First-principles data

Task: estimate the SCAN result for PdNi2 [I4/mmm] (spins ferromagnetic).
Answer: density of electronic states g(E) within roughly 0.4 eV on either side of the Fermi level 1.011 states/eV per atom, spin polarization around the Fermi energy -69.26 % and maximum local spin moment 0.954 μ_B

Q: What does PBE+D3(BJ) give for NbSeTe [P6̄m2, no. 187] (P-6m2 order with 5% unlike pairs) (remark: doubtful)?
A: The density of electronic states g(E) within roughly 0.4 eV on either side of the Fermi level is 0.784 states/eV per atom.

Task: estimate the PBEsol+D3(BJ) result for SnGeSi₄P₈ [Pm, no. 6].
Answer: density of electronic states g(E) within roughly 0.4 eV on either side of the Fermi level 0.204 states/eV per atom

Q: What does DFT-r2SCAN give for NbAl₅ [P6₃22, no. 182] (remark: doubtful)?
A: The density of electronic states g(E) within roughly 0.4 eV on either side of the Fermi level is 0.470 states/eV per atom.